Compound & Case & Method & Remark & Core-level Hf 4f7/2 binding-energy shift (relative to the substrate's own line) [eV] & Initial-state part of the Hf 4f7/2 shift (relative to the substrate's own line) [eV] & Final-state (screening) part of the Hf 4f7/2 shift (relative to the substrate's own line) [eV] \\
\hline
a-HfO2 with OH coverage of 6.7 nm⁻² & Hf atom (in C6H18HfN3; bonded to 3 N, and to 2 O of the surface) of the adsorbed product of the step O-H* + Hf(NMe2)4 → O-Hf(NMe2)3* + HNMe2, adsorbed at a surface density of 0.84 × 10¹⁴ per cm² & r2SCAN ΔSCF on r2SCAN+rVV10 geometries & its lab check passed, but had no case like this; one small patch, and a learned potential made the glass; the product may have lower forms; less sure for a transition metal in a compound & -0.54 & -0.67 & 0.13 \\